Computed values

cleavage of the Zr–O bond by HF in water for the Zr(OH)3-OZr(OH)3 cluster model of ZrO2, no further explicit waters, etchant at 1 mol/L, a path on which the metal first binds the new group by ωB97M-V/C-PCM//B3LYP-D4 (remark: this method missed its lab check; the metal has fewer neighbors than in many solids, so may react far more easily than its film; the metal may hold too few waters; ωB97M-V's barriers on metals are below measured ones; forms with a further bridge, which can be much lower, were left out) -> Gibbs free energy barrier at 25 °C (largest rise from the reactants or any preceding minimum) 78.2 kJ/mol, log₁₀(k_TST/s⁻¹) per bond (25 °C, [etchant] = 1 M) -0.9
2H-MoS2, H_i-F_S pair, 2H polytype, at the measured lattice, charge -1, Cs symmetry, local vibrational mode: the 3rd highest of 4 by RPBE -> ω_harm 804 cm-1
β-Si3N4(0001) with 6.0 NH2 and 6.0 NH per nm², band of the scissor of NH2 bonded to Hf and Si (3 modes per cell) at the reacting site before the step N-H* + N-HfCl3* → (N)2HfCl2* + HCl (earlier: HfCl4 binds at N-H and loses Cl as HCl), 1.5 nm² cell by rev-vdW-DF2 (remark: not checked against measurements) -> out-of-plane IR intensity per cell 29 km/mol
HfZrO4 (P-1), K on Zr's site, an ordered alloy by DD-RSH-CAM (remark: a charge may not be stable) -> (-1/-2) double acceptor level above the valence band 2.39 eV, (-1/-2) double acceptor level below the conduction band 4.14 eV, (-2/-3) triple acceptor level above the valence band 2.39 eV, (-2/-3) triple acceptor level below the conduction band 4.14 eV